DFT results

- cubic IrNiCuAl [F-43m, cubic]: HSE06 mean density of states in a window of roughly ±0.2 eV centred on EF 0.313 states/eV per atom, average Fermi velocity 6.439 10⁵ m/s
- orthorhombic HfMoGa [Imma, orthorhombic]: r2SCAN+SOC mean density of states in a window of roughly ±0.2 eV centred on EF 0.640 states/eV per atom
- cubic Ga4As3Bi [P-43m, cubic]: r²SCAN computed band-gap energy 0.00 eV
- orthorhombic ordered TaGe0.5Si1.5 [Amm2, orthorhombic]: LDA mean density of states in a window of roughly ±0.2 eV centred on EF 0.286 states/eV per atom